Computed values

Q: What does rVV10 give for C₁₈H₄Cl₄As₄S₄ in P-1, No. 2?
A: The atomic volume is 15.9 Å3/atom.

Task: estimate the GGA-PBEsol result for PtAu₂AgIn₂ in R3m, No. 160 (at a pressure of 6 GPa).
Answer: atomic volume 19.7 Å3/atom

Task: estimate the PET-OMAD-S (machine-learned potential) result for LaHgGa in P6₃/mmc, No. 194.
Answer: atomic volume 24.2 Å3/atom

Q: What does r²SCAN give for La₆Sn₃N₂ in I4/mmm, No. 139?
A: The atomic volume is 29.9 Å3/atom.

Task: estimate the N12 result for Cu₂CdTiTe₄ in I-42m, No. 121.
Answer: atomic volume 28.5 Å3/atom

Q: What does GGA-PBEsol give for TiVFeCo in F-43m, No. 216 (biaxially strained by -0.8% in the (001) plane)?
A: The atomic volume is 12.0 Å3/atom.

Task: estimate the HSE06+D3 result for In₄TeSeS₂ in P1, No. 1 (Cm site ordering, fraction of unlike pairs = 50%).
Answer: atomic volume 30.5 Å3/atom

Q: What does r²SCAN give for GaSe₂ in P1, No. 1 (ε_[100] = +1.6%, uniaxial)?
A: The atomic volume is 26.2 Å3/atom.

Q: What does GGA-PBEsol give for CaAg2Se2 in P-3m1?
A: The atomic volume is 22.2 Å3/atom.

Q: What does GGA-PBEsol give for NaBiTi2O6 in R3 (+1.2% biaxial strain in the (0001) plane)?
A: The atomic volume is 11.8 Å3/atom.

Task: estimate the GGA-PBEsol result for Mn5AlSi4 in P4/mmm (remark: doubtful: it relaxed to a cell whose proportions differ from the given one's by over 8%).
Answer: atomic volume 11.0 Å3/atom

Q: What does vdW-DF2 give for F in R-3m, No. 166 (at a pressure of 8 GPa)?
A: The atomic volume is 10.7 Å3/atom.

Task: estimate the r²SCAN result for Rh3PtCu4 in P2/m.
Answer: atomic volume 13.0 Å3/atom

Q: What does GGA-PBEsol give for BaPdSiGe2 in I4mm (+2.25% biaxial strain in the (001) plane)?
A: The atomic volume is 21.0 Å3/atom.

Task: estimate the GGA-PBEsol result for GeSc2Se2Te2 in R-3m.
Answer: atomic volume 27.6 Å3/atom

Task: estimate the GGA-PBEsol result for Ca₂ScAgS₄ in P2/m, No. 10 (ε_[100] = -1.2%, uniaxial).
Answer: atomic volume 20.2 Å3/atom